Calculated properties

Within DLPNO-CCSD(T)/CBS//B3LYP-D4 plus ωB97M-V/SMD solvation with no outer waters and a literature proton hydration energy, the aqueous equilibrium [ReO3Cl(H2O)2] ⇌ [ReO3Cl(OH)(H2O)]⁻ + H⁺ (remark: the same calculation in ωB97M-V/SMD missed its lab check; the method's mean absolute error on like measurements is 4.4 log units) is found to have an ionisation constant pKa at 25 °C of 1.9.

Within HSE06 on r2SCAN geometries, an O atom (bonded to 3 In and 1 Ga; 3.14 Å from the defect) at interstitial H (charge -1; as H on metal; nearest metals Zn at 1.8 Å, Zn at 2.0 Å, Ga at 2.0 Å, Ga at 2.8 Å and Zn at 3.1 Å) in amorphous InGaZnO4 quenched at 3 K/ps (remark: such values missed their lab check; a learned potential made the glass; usually not the lowest form at this charge) is found to have a ¹⁷O quadrupole coupling constant (C_Q) of -2.44 MHz.

the Σ31 (7-32)[11-2] symmetric tilt grain boundary in CsCl-type RhAl was studied in DFT (PBEsol) (remark: not checked against measurements), where its grain boundary energy per unit area equals 1.596 J/m^2.

CH3CH2CH2CH3(a) → CH3CH2CH2CH2(a) + H(a) on the Si-terminated (111) face of CoSi2 was studied in r2SCAN+rVV10//rev-vdW-DF2 (remark: not checked against measurements), where its reaction energy E_rxn, non-interacting separate adsorbates equals -0.28 eV.

the gas-phase reaction SrEt2 → SrHEt + C2H4 was studied in transition-state theory on ωB97M-V//PBE0-D3(BJ) (remark: not checked against measurements; the saddle lies below the separated products), where its log10 of the high-pressure-limit unimolecular rate constant k∞ in s⁻¹ at 200 °C equals 4.2, its log10 of the high-pressure-limit unimolecular rate constant k∞ in s⁻¹ at 300 °C equals 5.8 and its log10 of the high-pressure-limit unimolecular rate constant k∞ in s⁻¹ at 400 °C equals 6.9.

Within RPBE, interstitial oxygen impurity in an asymmetric Σ75 coincidence boundary of fcc copper, (3 -4 0)/(2 -11 10), 52.2° (site ranked 1 of 96 from the most stable by a learned potential, 1.04 solute atoms per nm²) (remark: not checked against measurements; may depend on the cell's size) is found to have a solute segregation energy with respect to the most stable solute site in bulk Cu (negative for attraction) of -1.01 eV.

the gas-phase reaction InH2(CF3) → InH2 + CF3 was studied in a collision-limit estimate on ωB97M-V//PBE0-D3(BJ) (remark: not checked against measurements), where its common logarithm of an upper bound on the high-pressure-limit rate constant in s⁻¹ at 200 °C equals -12.9, its common logarithm of an upper bound on the high-pressure-limit rate constant in s⁻¹ at 300 °C equals -7.7 and its common logarithm of an upper bound on the high-pressure-limit rate constant in s⁻¹ at 400 °C equals -4.0.

the gas-phase dissociation ZnCl(dmp) → ZnCl + dmp (dmp: 3-dimethylaminopropyl) was studied in ωB97M-V//ωB97X-D3(BJ) (remark: not checked against measurements), where its BDE(0 K) equals 3.60 eV.

Within DFT (r2SCAN), an O atom (bonded to 2 In and 1 Ga; 2.92 Å from the defect) at interstitial H (charge -1; as a hydroxyl; nearest metals Zn at 2.5 Å, Ga at 2.8 Å, In at 2.8 Å, In at 3.0 Å and In at 3.0 Å) in amorphous indium gallium zinc oxide with an atomic ratio of In:Ga:Zn = 2:1:1 (remark: such values missed their lab check; a learned potential made the glass; it may ionize in a larger cell; metals trap two of the electrons, and in HSE06 such forms are almost never as stable as charge +1) is found to have a ¹⁷O quadrupole coupling constant (C_Q) of 5.57 MHz and a quadrupolar asymmetry of 0.48.

the gas-phase dissociation ZnH(SMe) → ZnH + SMe was studied in B2GP-PLYP-D3(BJ)//ωB97X-D3(BJ) (remark: not checked against measurements), where its BDE(0 K) equals 3.32 eV.

Within r2SCAN+rVV10, the band of the antisymmetric Mo-O stretch of O bonded to In and Mo (2 modes per cell) at the reacting site after the step O-H* + MoO2Cl2 → O-MoO2Cl* + HCl on hydroxylated bixbyite In2O3(111) surface with 3.4 bridging OH/nm² (1.8 nm² cell) (remark: the product may have lower forms) is found to have an average interatomic distance in the bonds that stretch of 1.732 Å and an interatomic force constant along the bond axis, from the Cartesian Hessian of 40.0 eV/Å².

S on N's site in β-Si3N4 (P63/m) (on the N site with 3 Si neighbours at a mean 1.73 Å, net spin 0 μB at charge +1 and 1 μB at charge 0) was studied in HISS (remark: one charge is never the lowest (negative U); one vibration describes it poorly; such barriers missed their lab check, and real ones can be far lower), where its classical barrier for hole capture at charge state 0 (configuration-coordinate diagram) equals 0.98 eV.

Within PBEsol + dilute-defect thermodynamics with r2SCAN vibrations, a native iridium interstitial in cubic IrAl intermetallic (Pm-3m) (Ir-Ir dumbbell on Ir's site, oriented about ⟨101⟩) (remark: not checked against measurements; pairs of vacancies form at almost no cost in this crystal) is found to have a log10 c_eq (per lattice site) at 400 °C, stoichiometric composition of -52.6, a lg c_d at thermal equilibrium, 400 °C, +0.2 at.% Al off stoichiometry, c_d per lattice site of -53.3 and a lg c_d at thermal equilibrium, 400 °C, +0.2 at.% Ir off stoichiometry, c_d per lattice site of -51.9.

Within DD-r2SCAN, a hydrogen interstitial defect neighboring a strontium dopant on a hafnium site in baddeleyite-type HfO2 (net spin 0 μB at charge +1 and 1 μB at charge 0) (remark: one charge is never the lowest (negative U)) is found to have a mass-weighted displacement ΔQ between charge states +1 and 0 of 5.29 amu^½ Å and a ΔR_max between charge states +1 and 0 of 0.55 Å.

the in-layer Fe interstitial defect in free-standing ML 2H-WSe2 was studied in hybrid DFT (HSE06) (remark: the same atoms are lower as another defect; such sites, shapes and spins missed their lab check), where its net spin polarization N_↑ − N_↓ in the +2 charge state equals 2 μ_B, its shortest Fe–W interatomic distance at charge +2 equals 2.30 Å, its net atomic charge of Fe from Bader analysis, charge state +2 equals 0.36 e, its net spin polarization N_↑ − N_↓ in the +1 charge state equals 3 μ_B, its shortest Fe–W interatomic distance at charge +1 equals 2.29 Å and its net atomic charge of Fe from Bader analysis, charge state +1 equals 0.36 e.

Within scalar-relativistic r2SCAN, an isolated neutral V–Br atom pair (lowest electronic state found, classical scattering by the repulsive part of the potential, V striking Br at rest, by laboratory energy) (remark: not checked against measurements) is found to have a nuclear stopping cross-section ε_n at an incident energy of 164 eV of 308 eV Å², a nuclear stopping cross-section ε_n at an incident energy of 491 eV of 564 eV Å², a nuclear stopping cross-section ε_n at an incident energy of 1638 eV of 954 eV Å² and a nuclear stopping cross-section ε_n at an incident energy of 4913 eV of 1410 eV Å².

the aqueous cleavage of the Si-Si bond of SiH2(OH)-SiH2F (a cluster model of silicon) by water (3 further explicit waters, in pure water, associative path) was studied in DLPNO-CCSD(T)/CBS//B3LYP-D4 plus ωB97M-V/SMD solvation (remark: this method missed its lab check), where its free energy of activation ΔG_act (25 °C, max. rise from reactants or any prior minimum) equals 117.3 kJ/mol and its log10 of the per-bond transition state theory rate in s⁻¹ at 25 °C in pure H2O equals -7.8.

one Ca atom on an ideal, vacancy-free GaSe ML membrane (freestanding) was studied in RPBE on r2SCAN+rVV10 geometries (remark: the same calculation in r2SCAN+rVV10 missed its lab check), where its E_b at the lowest-energy site, relative to the free atom (positive = bound) equals 1.03 eV and its ΔE_TS for atom permeation, referenced to the gas-phase atom equals 0.78 eV.

A beryllium dopant on a silicon site in α-quartz SiO2 (net spin 1 μB at charge -1 and 0 μB at charge -2) was studied in hybrid DFT (HSE06), where its (-1/-2) defect level above the top of the valence band equals 3.44 eV and its (-1/-2) defect level below the bottom of the conduction band equals 4.38 eV.

Within r2SCAN-D4//ωB97X-D3(BJ), the gas-phase dissociative electron attachment e⁻ + PtMe3(OH) → PtMe3⁻ + OH (remark: not checked against measurements) is found to have a thermochemical reaction threshold ΔE(0 K) of 1.32 eV.

La–Ce co-doped polar o-phase ZrO2 (Pca2_1) with La on 12.5% and Ce on 6.25% of cation sites, compensated by vacancies on 3.12% of O sites (stress-free, one quasi-random Zr26La4Ce2O62 cell) was studied in r2SCAN+rVV10 (remark: not checked against measurements; the polar phase is strongly distorted), where its a-axis lattice constant equals 5.295 Å, its lattice constant b equals 5.185 Å and its cell parameter c equals 5.189 Å.

Within transition-state theory on optB88-vdW//r2SCAN+rVV10, the reaction MoO2Cl2 → MoOCl2* + O* at a full inhibitor layer of HCOOH (bound by HCOOH → CHO2* + ½ H2; 7.2 per nm²) on clean Mo(110) surface (1.54 nm² cell, gas at 10 Pa) (remark: not checked against measurements; from a constrained structure, not a true saddle; the adsorbed precursor is ionized, so this holds only at about one per cell; the product can fall back, so it assumes a further step that takes 1 s; with estimated vibrations) is found to have a log10 of the net rate per site in s⁻¹ at 250 °C, for this reaction in the absence of competing ones of -9.6, a log10 of the net rate per site in s⁻¹ at 400 °C, for this reaction in the absence of competing ones of -10.6 and a log10 of the net rate per site in s⁻¹ at 550 °C, for this reaction in the absence of competing ones of -11.3.

Within DFT (r2SCAN), interstitial O in amorphous In-Ga oxide (In:Ga = 1:2) (charge 0, as a peroxide ion, with O bonded to Ga at 1.88 Å, Ga at 2.12 Å, and O bonded to Ga at 2.00 Å, Ga at 2.01 Å) (remark: a learned potential made the glass) is found to have an O–O bond distance of 1.478 Å, a highest local vibrational mode frequency of the defect (harmonic, frozen host) of 908 cm-1 and a mean QTAIM charge of those O atoms of -0.72 e.

HCl_ads + O_ads -> OH_ads + Cl_ads on NiAl(110) (mixed Al/Ni-terminated) was studied in r2SCAN+rVV10//rev-vdW-DF2 (remark: not checked against measurements), where its reaction energy E_rxn, non-interacting separate adsorbates equals -0.92 eV.

perovskite SrTiO3:Ba (1 Ba_Sr per 4 f.u.) ((111) film at +2% biaxial strain, space group Pm, pseudocubic axes a ≤ b ≤ c, single domain at 0 K and fixed strain) was studied in DFT (PBEsol) (remark: the same calculation in r2SCAN+rVV10 missed its lab check; for one orientation of the dopants; the cell is polar, so this may be a frozen ferroelectric's response; omits the quantum motion that keeps real SrTiO3 non-polar), where its mean static dielectric constant ε_0 equals 82.4, its through-thickness static relative permittivity equals 70.2, its total (electronic + ionic) dielectric constant along a equals 63.5, its static ε_r along b equals 91.9 and its static ε_r along c equals 91.9.

Within DFT (r2SCAN), cleavage on the (110) plane of InAs (F-43m) (cut between atomic planes 2.16 Å apart, with In and As outermost on both sides) (remark: on a k-mesh that may miss the band edges) is found to have a theoretical energy gap E_g with the separation across the cleavage plane rigidly increased by 0.15 Å of 0.00 eV, a theoretical energy gap E_g with the separation across the cleavage plane rigidly increased by 0.3 Å of 0.00 eV, a theoretical energy gap E_g with the separation across the cleavage plane rigidly increased by 0.45 Å of 0.00 eV, a theoretical energy gap E_g with the separation across the cleavage plane rigidly increased by 0.6 Å of 0.00 eV, a theoretical energy gap E_g with the separation across the cleavage plane rigidly increased by 0.65 Å of 0.00 eV and a theoretical energy gap E_g with the separation across the cleavage plane rigidly increased by 0.8 Å of 0.07 eV.

Within ωB97M-V//ωB97X-D3(BJ), the gas-phase reaction HfCp2Cl2 + SiH3OH → Hf(OSiH3)Cp2Cl + HCl (second reactant: a molecular model of a lone silanol, in its smallest model; surface modeled: silica) (remark: not checked against measurements) is found to have a H(products) − H(reactants) at 298 K of 11.2 kJ/mol, a Gibbs free energy of reaction at 100 °C and 1 bar of 18.8 kJ/mol, a Gibbs free energy of reaction at 200 °C and 1 bar of 21.6 kJ/mol, a Gibbs free energy of reaction at 300 °C and 1 bar of 24.5 kJ/mol and a Gibbs free energy of reaction at 400 °C and 1 bar of 27.4 kJ/mol.

the gas-phase dissociation AlCl2(OSiMe3) → AlCl(OSiMe3) + Cl was studied in B2GP-PLYP-D3(BJ)//ωB97X-D3(BJ) (remark: not checked against measurements), where its BDE(0 K) equals 4.97 eV.

Within r2SCAN+rVV10, the SrIrO3(001)/wz-AlN(0001)/SrIrO3(001) heterostructure in short circuit with SrO electrode termination at both interfaces (8 cation planes thick, cubic perovskite SrIrO3 strained to fit the film, abrupt single-domain model, planes counted from the interface that the polarization points away from) (remark: not checked against measurements; an electrode reconstructed) is found to have a g(E_F) for cation layer 7 of 3.1e-05 per eV per cation and a g(E_F) for cation layer 8 of 0.00023 per eV per cation.

Within DFT (PBEsol), Pca2₁ ZrO2 with 12.5% Sc on cation sites and 6.25% F on anion sites (stress-free, one quasi-random Zr28Sc4O60F4 cell, single domain, axis 1 the long one and 3 along the polarization as counted from fluorite) (remark: not checked against measurements) is found to have a piezoelectric modulus d33 of -1.8 pm/V, a piezoelectric modulus d31 of -2.3 pm/V, a piezoelectric modulus d32 of -3.0 pm/V, a piezoelectric modulus d15 of -3.6 pm/V, a piezoelectric modulus d24 of 8.1 pm/V and a piezoelectric strain coefficient d33,f of a laterally clamped film, along c of -3.50 pm/V.

Pt-doped Ru(0001) with 0.25 ML Pt substituted in the surface layer was studied in r2SCAN+rVV10 (remark: the added element's arrangement is assumed), where its d-band centre of top-layer Pt with respect to E_F equals -3.02 eV and its d-band centre of top-layer Ru with respect to E_F equals -1.58 eV.

the splitting of the Si–N linkage of Si(OSiH3)2(OH)-NHSiH3 (a molecular model of silicon oxynitride) by the HF2⁻ anion in aqueous media (3 further explicit waters, etchant at 1 mol/L, associative path) was studied in PBE0-D3(BJ)/SMD//B3LYP-D4 (remark: this method missed its lab check), where its Gibbs free energy of the reactant complex relative to the separated reactants at 25 °C equals 15.0 kJ/mol, its activation free energy from the separated reactants to the first transition state (Si–F bond formation) at 25 °C equals 64.3 kJ/mol, its G(adduct intermediate) − G(separated reactants) at 25 °C equals 15.5 kJ/mol, its G_rel(TS2) at 25 °C (Si–N bond rupture, isolated reactants = 0) equals 19.9 kJ/mol and its ΔG of the product complex vs. separated reactants (25 °C) equals -10.6 kJ/mol.